compound & space group & case & functional & remark & substitution energy [eV] \\
\hline
Al$_7$P$_6$As & Imm2 & Mg-for-Al substitution ($\mathrm{Mg_{Al}}$) (site 1 of 4), 1 out of 14 & PET-OMat-S (machine-learned potential) & - & 0.99 \\
NbMoN & P3m1 & Pb substituting for Nb, 1 in 9 & r2SCAN meta-GGA & - & 3.55 \\
In$_2$Ag$_2$STe$_3$ & C2 & O-for-S substitution ($\mathrm{O_{S}}$), 1 out of 4 & r²SCAN+rVV10 & - & -0.42 \\
BiSb5Se2Te7 & P3m1 & P substituting for Se (3-fold site), 1 in 6 & mBEEF & doubtful: it includes the strain energy of another functional's geometry & 1.37 \\
Ti3WAl2 & P4/mmm & Re substituting for W, 1 in 4 & MS1 & doubtful: it includes the strain energy of another functional's geometry & -0.76 \\
gamma-Ni$_2$SiO$_4$ & - & Hf-for-Ni substitution ($\mathrm{Hf_{Ni}}$), 1 out of 8 & vdW-DF & doubtful: it includes the strain energy of another functional's geometry & -5.11 \\
ScY$_4$Se$_4$ & I4/m & Lu-for-Y substitution ($\mathrm{Lu_{Y}}$), 1 out of 16 & r²SCAN+SOC & doubtful: it includes the strain energy of another functional's geometry & 0.44 \\
Al$_4$In$_3$As$_4$Sb$_3$ & Cm & Mg-for-Al substitution ($\mathrm{Mg_{Al}}$) (site 4 of 4), 1 out of 12 & r²SCAN+SOC & doubtful: it includes the strain energy of another functional's geometry & 0.21 \\